Computed values

crystal, symmetry, system, functional, remark, result
Mo3Si4, I4/mmm, "neutral Si-on-Mo antisite (14-fold site), 35-atom cell", mTASK, -, electronic DOS in a window of about ±0.4 eV centered on the Fermi energy 0.226 states/eV per atom
Sr3Ru4Sn4, "I-42m, no. 121", "neutral V_Sn, 33-atom supercell, elemental reference states", PET-MAD-S 1.6 (machine-learned potential), -, defect formation energy 3.00 eV
Au2InSn(11-20) slab, "R3m, no. 160", 7.9 Å slab, HISS, doubtful: it includes the strain energy of another functional's geometry, surface energy per unit area 0.46 J m⁻²
Co3B2O6, Pnnm, "Al substituting for Co (site 1 of 2), 1 in 12", r2SCAN+rVV10, not the ground state, ΔE_sub -3.68 eV
RuAgCu2, -, "slab model of the (11-20) surface, approximately 8 Å thick, with Mg on the outermost Ag sites", HISS, -, electronic DOS in a window of about ±0.2 eV centered on the Fermi energy 0.323 states/eV per atom; spin polarization P close to the Fermi level -17.44 %; largest on-site spin moment 1.566 μ_B
HfNb2C2, "C2/m, no. 12", "Y_Hf, on 1 of 7 sublattice sites", PBEsol, -, electronic DOS in a window of about ±0.4 eV centered on the Fermi energy 0.358 states/eV per atom
PdAgF4(001) slab, "P21/c, no. 14", 5.6 Å slab, r2SCAN, -, average nearest-neighbor distance 1.997 Å; geometric slab thickness excluding atomic radii 4.180 Å; shortest interatomic contact 1.949 Å
MgRuO4, "P21/c, no. 14", -, PBEsol, -, electronic DOS in a window of about ±0.4 eV centered on the Fermi energy 0.650 states/eV per atom; Voigt–Reuss–Hill shear modulus 81.14 GPa; Hill-averaged Young's modulus 204.0 GPa; polycrystalline Poisson's ratio ν (Hill average) 0.257; aggregate compressional wave velocity VP 7.060 km/s; vt (polycrystal) 4.038 km/s
IrRhZnSn(110) slab, "F-43m, no. 216", 6.6 Å slab, LDA, -, WF 5.11 eV
BaSrPt2Al12, "I4/mmm, no. 139", -, SCAN, doubtful: it includes the strain energy of another functional's geometry, ΔE_mix vs. P4/mmm BaPtAl6 and P4/mmm SrPtAl6 0.857 meV/atom
SrNiSi2, "R-3m, no. 166", "In_Si, on 1 of 16 sublattice sites", vdW-DF2, -, electronic DOS in a window of about ±0.4 eV centered on the Fermi energy 0.389 states/eV per atom
Y2MnSe4, "I41/amd, no. 141", "Fe_Mn, on 1 of 4 sublattice sites", HSE06, doubtful: it includes the strain energy of another functional's geometry, ΔE_sub 0.92 eV